{"compound": "half-Heusler NbIrGe", "method": "DFT-r2SCAN", "magnetic moment [μB per atom]": 0.00}
{"compound": "PbLaSbO6", "space_group": "P312, #149", "method": "DD-r²SCANH with spin-orbit coupling", "calculated electronic band gap [eV]": 4.69}
{"compound": "CsSb(OH)4", "space_group": "C2", "method": "HSE06, of the electrons alone, at long wavelengths", "birefringence": 0.120, "refractive index n": 1.657}
{"compound": "Pr-Pd-Hg-Bi compound PrPd2Hg6Bi", "space_group": "I4/mmm, #139", "method": "r²SCAN+rVV10", "atomic volume [Å3/atom]": 23.6}
{"compound": "NaPOS2", "space_group": "P21, #4", "method": "DFT-HSE06", "calculated minimum direct energy gap [eV]": 5.20}
{"compound": "LiScB2C2", "space_group": "P-6m2, #187", "method": "DFT-r2SCAN", "intrinsic resistivity at 300 K [μΩ-cm]": 11.7}
{"compound": "La3Sb5O12", "space_group": "I-43m, #217", "method": "DFT-r2SCAN", "static εr": 19.5}
{"compound": "AlVO4 (aluminum orthovanadate)", "space_group": "P42/mmc, #131", "method": "DFT-r2SCAN", "formation enthalpy [eV/atom]": -2.82}
{"compound": "ScZrPS", "space_group": "P4/mmm", "method": "linear response in PBEsol", "λ": 0.66}
{"compound": "cubic perovskite thallium manganese trichloride", "method": "r²SCAN+rVV10", "electron density-of-states effective mass [m_0]": 2.74, "m*e along the lightest axis [m_0]": 1.25, "largest principal value of the conduction-band effective mass tensor [m_0]": 1.25, "energy separation to the next conduction band at the CBM [eV]": 0.28, "hole DOS mass [m_0]": 13.66, "lowest hole effective mass in any crystal direction [m_0]": 2.56}
{"compound": "BiCl3 (bismuth trichloride)", "space_group": "Immm, #71", "method": "r²SCAN+D4", "remark": "or more", "largest principal value of the conduction-band effective mass tensor [m_0]": 50}
{"compound": "Na3V5O14 (sodium vanadium oxide)", "space_group": "P31m, #157", "method": "DFT-r2SCAN", "atomic volume [Å3/atom]": 14.0}